Simulation summary

According to r2SCAN, rhombohedral Cs$_{2}$CdSe$_{2}$O$_{6}$ (space group No. 166) has a volumetric mass density of 5.09 g cm⁻³, an energy relative to the most stable decomposition products of -25 meV/atom and a cohesive energy of 3.63 eV/atom.
At the HSE06 level, cubic Pb$_{2}$Rb$_{2}$O$_{3}$ (space group No. 199) shows a theoretical bandgap energy of 2.54 eV.
At the r2SCAN level, Li2LuIr (space group F-43m) shows a volume of 16.9 Å^3/atom.
At the r2SCAN level, trigonal Ge$_{2}$SbSeBr$_{2}$ (space group No. 164) shows an electron band mass of 0.28 m_e.
Measurements on Cu2SrGeSe4 (Ama2) find a density of 5.279 g/cm³ (orthorhombic, single crystal, from X-ray cell). At the HSE06 level, orthorhombic Cu$_{2}$SrGeSe$_{4}$ (space group No. 40) shows a theoretical lowest direct bandgap of 1.95 eV, a volumetric mass density of 5.18 g cm⁻³ and an energy relative to the most stable decomposition products of -12 meV/atom.
According to r2SCAN, Sn3W8Se19 (space group P3) has a net magnetic moment μ of 0.00 μB per atom.
According to PBEsol, harmonic, Zr2CuH (space group I-4m2) has a lowest zone-centre optic phonon wavenumber calculated with PBEsol (negative when imaginary) of 119 1/cm, a highest zone-centre vibrational frequency in PBEsol neglecting LO–TO splitting of 1247 1/cm, a PBEsol frequency of the softest cell-doubling mode (negative values denote imaginary modes) of -39 1/cm, a most negative imaginary-mode wavenumber calculated with the PBEsol functional (0 if none) of -39 1/cm and a highest phonon frequency calculated with PBEsol of 1256 1/cm.
At the PBEsol level, hexagonal Hg$_{3}$Mg$_{5}$Sb (space group No. 193) (wavelength: 300, thickness: 10) shows a b* component in CIE L*a*b* color space of 0.00, a C*$_{ab}$ of 1, a solar-weighted absorptance of a planar surface of 17 %, a daylight transmittance at a film thickness of 10 nm of 18 %, a spectral width of the hyperbolic region of 0.00 eV and a ΔR between polarizations at 300 nm of 7 points.
According to r2SCAN, Cu2CdSiSe4 (space group Pmn21) has an ε$_{inf}$ of 8.14.
At the r2SCAN level, AlNbO4 (space group I41md) (temperature: 300) shows a τ$_{4ph}$⁻¹/τ$_{tot}$⁻¹ for heat-carrying modes (r2SCAN-BTE, T = 300 K) of 12 % and a κ-weighted median phonon MFP (r2SCAN, BTE, 300 K) of 10.7 nm.
At the r2SCAN+rVV10 level, cubic SnCl$_{4}$ (space group No. 215) shows a theoretical lowest direct bandgap of 3.31 eV.
According to r2SCAN, cubic GaPdLi (space group No. 216) has an E$_{form}$ of -0.38 eV/atom.